[r2SCAN meta-GGA] Li6CdTl5 (Immm): mean net atomic charge of Li from Bader analysis = 0.86 e, mean net atomic charge of Cd from Bader analysis = -0.63 e, mean net atomic charge of Tl from Bader analysis = -0.91 e